Simulation summary

Pr₄O₄(AsO₄)Br [P4₂/m, no. 84] was studied in r2SCAN shifted to the HSE06 gap, where its long-wavelength refractive index equals 1.93, its high-frequency dielectric constant equals 3.74, its refractive index at 589 nm equals 1.97, its birefringence in the long-wavelength limit equals 0.038, its double refraction for 589 nm light equals 0.041 and its Abbe coefficient equals 41.
C₅H₄ClNO₂ [P2₁/c, no. 14] was studied in r2SCAN+rVV10 shifted to the HSE06 gap, where its long-wavelength refractive index equals 1.81, its high-frequency dielectric constant equals 3.26, its refractive index at 589 nm equals 1.87, its birefringence in the long-wavelength limit equals 0.175, its double refraction for 589 nm light equals 0.202 and its Abbe coefficient equals 14.
Within r2SCAN+rVV10 shifted to the HSE06 gap, ordered Hg₀.₅Cd₀.₅Cl₂ [C2/m, no. 12] is found to have a long-wavelength refractive index of 1.94, a high-frequency dielectric constant of 3.77, a refractive index at 589 nm of 1.99, a birefringence in the long-wavelength limit of 0.050, a double refraction for 589 nm light of 0.053 and an Abbe coefficient of 27.
Lu₂ZnSe₄ [Fd-3m, no. 227] was studied in r2SCAN+rVV10 shifted to the HSE06 gap, where its long-wavelength refractive index equals 2.59, its high-frequency dielectric constant equals 6.72, its refractive index at 589 nm equals 2.76, its photon energy at which the direct absorption coefficient reaches 1 μm⁻¹ equals 2.68 eV, its theoretical absorption threshold measured from the band-gap energy equals 1.59 eV and its photon energy at which the direct absorption coefficient reaches 10 μm⁻¹ equals 3.34 eV.
BeCoSi₂O₆ [Ibam, no. 72] was studied in r2SCAN+U shifted to the HSE06 gap, where its long-wavelength refractive index equals 1.58, its high-frequency dielectric constant equals 2.51, its refractive index at 589 nm equals 1.60, its birefringence in the long-wavelength limit equals 0.038, its double refraction for 589 nm light equals 0.040 and its Abbe coefficient equals 64.
Li₂AgUCl₈ [P-1, no. 2] was studied in r2SCAN+U shifted to the HSE06 gap, where its long-wavelength refractive index equals 1.79, its high-frequency dielectric constant equals 3.22, its refractive index at 589 nm equals 1.95, its birefringence in the long-wavelength limit equals 0.113, its double refraction for 589 nm light equals 0.363 and its photon energy at which the direct absorption coefficient reaches 1 μm⁻¹ equals 2.20 eV.
Within r2SCAN shifted to the HSE06 gap, Li₃PbMnO₆ [P1, no. 1] is found to have a long-wavelength refractive index of 2.49, a high-frequency dielectric constant of 6.18, a refractive index at 589 nm of 2.43, a birefringence in the long-wavelength limit of 0.479, a double refraction for 589 nm light of 0.497 and a photon energy at which the direct absorption coefficient reaches 1 μm⁻¹ of 1.63 eV.
Within r2SCAN+U shifted to the HSE06 gap, SrCoNpO5 [C2/c] is found to have a long-wavelength refractive index of 2.08, a high-frequency dielectric constant of 4.34, a refractive index at 589 nm of 2.17, a birefringence in the long-wavelength limit of 0.109, a double refraction for 589 nm light of 0.122 and a photon energy at which the direct absorption coefficient reaches 1 μm⁻¹ of 3.29 eV.
Within r2SCAN+U shifted to the HSE06 gap, Sr₃FeRhO₆ [R-3c, no. 167] is found to have a long-wavelength refractive index of 2.14, a high-frequency dielectric constant of 4.58, a refractive index at 589 nm of 2.24, a birefringence in the long-wavelength limit of 0.249, a double refraction for 589 nm light of 0.361 and a photon energy at which the direct absorption coefficient reaches 1 μm⁻¹ of 2.81 eV.
CuRhGeS4 [Imma] was studied in r2SCAN shifted to the HSE06 gap, where its long-wavelength refractive index equals 3.38, its high-frequency dielectric constant equals 11.4, its refractive index at 589 nm equals 4.09, its birefringence in the long-wavelength limit equals 0.029, its double refraction for 589 nm light equals 0.282 and its photon energy at which the direct absorption coefficient reaches 1 μm⁻¹ equals 1.36 eV.
KCdRuCl₆ [P312, no. 149] was studied in r2SCAN+rVV10 shifted to the HSE06 gap, where its long-wavelength refractive index equals 1.83, its high-frequency dielectric constant equals 3.36, its refractive index at 589 nm equals 1.96, its birefringence in the long-wavelength limit equals 0.086, its double refraction for 589 nm light equals 0.278 and its photon energy at which the direct absorption coefficient reaches 1 μm⁻¹ equals 2.19 eV.
Within r2SCAN shifted to the HSE06 gap, LaBi₇Ti₆O₂₄ [P1, no. 1] is found to have a long-wavelength refractive index of 2.34, a high-frequency dielectric constant of 5.49, a refractive index at 589 nm of 2.42, a birefringence in the long-wavelength limit of 0.050, a double refraction for 589 nm light of 0.059 and an Abbe coefficient of 24.